According to HSE06, CaZrTiPt2 in I-4m2 has a bulk modulus of 118 GPa. At the HSEsol level, Mg2Cd2STe3 in Cm shows a bulk modulus of 45 GPa. According to PBEsol, TiRhGa in P63/mmc has a bulk modulus of 184 GPa. According to PBEsol, YTiMoIr2 in I-4m2 has a bulk modulus of 181 GPa. At the HSE06 level, LaYPdZn in F-43m shows a bulk modulus of 67 GPa. At the PET-MAD-S 1.6+D3(BJ) (machine-learned potential) level, Rb2PdF3I in Amm2 shows a bulk modulus of 27 GPa. At the Stillinger-Weber (force field) level, Hg2Zn3S3Te2 in Cm shows a bulk modulus of 78 GPa. According to PET-MAD-S 1.6 (machine-learned potential), Rh3Cd in P63/mmc has a bulk modulus of 183 GPa. At the HSE12 level, Mg2Pd3Zn in P4/mmm shows a bulk modulus of 111 GPa. At the PET-OMAD-S (machine-learned potential) level, ZrTiGe2O8 in Immm shows a bulk modulus of 213 GPa. At the PBEsol level, Zr2Ni2Ga in Cmmm shows a bulk modulus of 130 GPa. At the PBEsol level, CdSb2 in Pna21 shows a bulk modulus of 38 GPa. According to PBEsol, TiCu2Sb in P4/mmm has a bulk modulus of 134 GPa. According to PBEsol, InGa3S4 in Pm has a bulk modulus of 32 GPa. At the HSE06 level, MnAgZnIn in P4mm shows a bulk modulus of 64 GPa. At the BEEF-vdW level, BaPb3Se4 in Cmmm shows a bulk modulus of 41 GPa.